DFT results

## ZnPd6Ta in P4/mmm, P = 6 GPa
r²SCAN results
remark: doubtful
density of states within about 0.2 eV of the Fermi energy: 0.355 states/eV per atom